Calculated properties

According to PBE+U, W₂Fe₂Ca₃O₁₂ (Pm, no. 6) has a largest spin moment on one atom of 4.320 μB.